DFT results

derived from the RPA on the spins' coupling (on r²SCAN+U's orbitals) gives Rb₂Mn(HPO₄)(H₂PO₄)F₂ (P2₁) (remark: too small to rank the orders) an absolute difference in energy between parallel spins and the best other order by the RPA of 0.0 meV per magnetic atom.